Simulation summary

Within r²SCAN+D3(BJ), InO4Sb in #14 is found to have a static permittivity of 11.7.
As measured, AlPO4 (phase not stated) has an optical gap of 8.1 eV. Within DFT (r2SCAN), cristobalite-type AlPO4 in I-4 is found to have a calculated band gap of 6.49 eV.
Within DFT (PBEsol), K2TeO3 in Cc is found to have a transverse speed of sound in a polycrystal of 1.883 km/s and an elastic Debye temperature of 231.9 K.
Within hybrid DFT (HSE06), ordered Ba0.5Ca0.5PAs in #2 (remark: doubtful: it includes the strain energy of another functional's geometry) is found to have an energy of formation of -0.74 eV per atom.